- hexagonal Cu₂Pt₃Ba [P6/mmm]: HSE06 hybrid DFT enthalpy of formation -0.59 eV atom⁻¹
- orthorhombic GeSi₉C₂ [Pmm2]: HSE06 hybrid DFT enthalpy of formation 0.22 eV atom⁻¹